Compound  Space group  Case  Functional  Result
VMnCo2  Fm-3m  -  PBEsol+DMFT  largest lasting magnetic moment of any d shell in the paramagnetic regime 3.402 μB; highest instantaneous on-site magnetic moment of the d electrons 3.589 μB
YRu2Ge2  I4/mmm  (100) surface, 8.4 Å film  GGA-PBEsol  work function 4.45 eV
La5CuBi3  P63/mcm  Pd_Cu, site fraction 1/4  GAM  near-Fermi-level density of states (DOS, window half-width ≈ 0.4 eV) 1.380 states/eV per atom
YbZnPb  -  (10-10) surface slab, ca. 8 Å thick, outermost zinc exchanged for cadmium  TM  work function 4.24 eV